crystal; space group; case; functional; remark; electron effective mass [m₀]
Sc2Ti2O7; C2/m; (010)-plane biaxial strain: +0.75%; DFT (PBEsol); -; 2.89
ordered Sc0.5In0.5N; I41/amd; -; DFT-LDA; -; 0.21
cubic CaHfO3; -; under 3 GPa pressure; DFT (PBEsol); -; 0.49
ZnIn2Se4; Ama2; -; PBE+D3; -; 0.11
NaAgCl2; R-3m; -; LAK; -; 0.39
ordered Sn0.2Si0.8C; I-4m2; (100) plane strained biaxially by +3%, remaining dimensions unchanged; GFN1-xTB (tight binding); -; 0.46
kyanite (Al2SiO5); P-1; under 1.5 GPa pressure; mBJ; -; 0.45
PbGeSiN4; Pm; -; DFT-LDA; -; 0.25
In2YAlN4; Ama2; -; mBJ; -; 0.22
CaSnZr2O6; P4/mmm; -; DFT (PBEsol); doubtful; 0.70
CdZn5S6; P3m1; -; DFT (PBE); -; 0.16
ordered MgI0.25Br1.75; Cm; -; DFT (PBEsol); -; 0.27